DFT results

| Crystal | Space group | Functional | Surface energy [J/m²] |
|---|---|---|---|
| Co3Ir (110) | Pm-3m | r²SCAN | 2.60 |